Calculated properties

hybrid DFT (HSE06) gives PrBO3 (P21/m) a density of 5.30 g/cm³ and an energy above competing phases of 18 meV/atom.
hybrid DFT (HSE06) gives orthorhombic Co2NiCaO6 (Cmcm) a lattice thermal conductivity along a at 300 K by the Boltzmann equation in HSE06 of 50.58 W/(m K), a lattice thermal conductivity along b at 300 K by the Boltzmann equation in HSE06 of 57.55 W/(m K), a lattice thermal conductivity along c at 300 K by the Boltzmann equation in HSE06 of 8.67 W/(m K), a free path beyond which half of the heat is carried at 300 K by the Boltzmann equation in HSE06 of 51.9 nm, a mean lattice thermal conductivity with one isotope of each element at 300 K by the Boltzmann equation in HSE06 of 40.01 W/(m K) and a share of the heat-carrying phonons' scattering that is by four-phonon collisions at 300 K by the Boltzmann equation in HSE06 of 6.0 %.
r²SCAN+rVV10 predicts that trigonal ordered Mg0.2Zn0.8Te (P3m1) has a bulk modulus of 49 GPa.
DFT (r2SCAN) predicts that orthorhombic Al4AuSr (100) (Cmcm) has a work function of 3.81 eV.
DFT (r2SCAN) gives Pd5CuHg3 (C2/m) a shear modulus of 37 GPa and a Young's modulus of 103 GPa.
DFT (r2SCAN) predicts that orthorhombic Sn2Pb4Sb2O13 (011) (C2221) has a surface energy of 1.09 J/m2.
DFT (r2SCAN) predicts that NaCu3O4 (Pm-3n) (remark: the magnetic order is undecided) has a largest atomic moment of 0.27 μB, a magnetisation of 0.00 T, a size of the spin polarisation at Fermi level of 0.00 % and a lead of parallel spins over the best other order of -3 meV per magnetic atom.
DFT (PBEsol) predicts that tetragonal Ag2ScCa (P4/mmm) has a shear modulus of 25 GPa and a Young's modulus of 66 GPa.
DFT (r2SCAN) predicts that monoclinic ordered W0.5Mo0.5O3 (010) (Pc) has a surface energy of 0.31 J/m2.
DFT (r2SCAN) gives orthorhombic PdY (Cmcm) a root-mean-square Fermi velocity of 5.49 10⁵ m/s, a plasma frequency along a of 4.64 eV, a plasma frequency along b of 3.63 eV and a plasma frequency along c of 5.78 eV.
DFT (r2SCAN) gives tetragonal ordered Cd0.5Zn0.5I2 (I41cd) a net moment of 0.00 μB/atom.
DFT (r2SCAN) gives monoclinic Sn9Ca2Ba4O24 (C2/m) a shear modulus of 41 GPa and a Young's modulus of 110 GPa.
DFT (PBEsol) predicts that YCoNiSi2 (I-4m2) has a density of 6.05 g/cm³, an energy above competing phases of 24 meV/atom and a states at Fermi level of 0.66 per eV per atom.
r²SCAN+rVV10 predicts that hexagonal ordered BaAlGe0.75Si0.25 (P63/mmc) has a bulk modulus of 51 GPa.
DFT (r2SCAN) gives Zr5ReOs4 (C2/m) a volume of 17.6 Å³/atom.
hybrid DFT (HSE06) gives monoclinic calcium titanium silicate (C2/c) a calculated band gap of 4.72 eV.
DFT (r2SCAN) gives cubic ordered W0.75Mo0.25 (Pm-3n) a net moment of 0.00 μB/atom.
r²SCAN+rVV10, from the Fermi surface gives cubic ordered Mg0.5Cd0.5In (F-43m) a mean plasma frequency of 9.08 eV.
hybrid DFT (HSE06) predicts that rhombohedral HfAs2S2 (R-3m) has a calculated band gap of 0.38 eV.
DFT (PBEsol) predicts that trigonal CoFe3Si4 (01-11) (P3) has a surface energy of 2.69 J/m2.
DFT (r2SCAN) gives Sr3Ti2Si(BO3)6 (P-1) a shear modulus of 59 GPa and a Young's modulus of 153 GPa.
r²SCAN, from the optical spectrum predicts that cubic Al3MgCu12S16 (I-43m) has a plasma energy of the free electrons of 2.77 eV.
hybrid DFT (HSE06) predicts that monoclinic AlCs3O3 (C2/m) has a calculated least direct gap of 4.30 eV.
Boltzmann equation in r²SCAN+rVV10 gives rhombohedral Bi2BeCs4 (R-3m) (temperature: 300) a mean lattice thermal conductivity in r2SCAN with dispersion forces at 300 K of 0.48 W/(m K), a lattice thermal conductivity in its worst direction at 300 K by the Boltzmann equation in r2SCAN of 0.48 W/(m K), a ratio of the best direction's lattice thermal conductivity to the worst's at 300 K by the Boltzmann equation in r2SCAN of 1.00, a mean width of the phonons, as a share of their frequency, at 300 K by the Boltzmann equation in r2SCAN of 4.00 % and a share of the lattice thermal conductivity that is tunnelling between modes at 300 K by the Boltzmann equation in r2SCAN of 13.03 %.
hybrid DFT (HSE06) gives tetragonal Y3Sr2N3H4 (I4/mmm) a calculated least direct gap of 1.39 eV.
DFT (r2SCAN) gives rhombohedral Mg12Sc2N3 (R-3m) a volume of 18.6 Å³/atom.
DFT (r2SCAN) predicts that rhombohedral BeTcCr3 (R3m) has a shear modulus of 112 GPa and a Young's modulus of 270 GPa.
HSEsol gives NaCdAs (Pbca) an energy of formation of -0.42 eV/atom.
r²SCAN+rVV10 gives rhombohedral RhRbS2 (R-3m) a bulk modulus of 75 GPa.
hybrid DFT (HSE06) gives trigonal Be2PoTe (P3m1) a calculated band gap of 2.55 eV.
DFT (PBEsol) gives tetragonal Bi2Pb2Pd (P4/nmm) a logarithmic mean energy of the phonons that couple of 5.5 meV, a London penetration depth without defects of 43 nm, a coherence length without defects of 170 nm, a spread of the superconducting gap over the Fermi surface of 28 % and a product of λ and the phonons' mean square energy of 44 meV².
r²SCAN+rVV10 gives hexagonal InBiSe2 (P63/mmc) a shear modulus of 19 GPa and a Young's modulus of 49 GPa.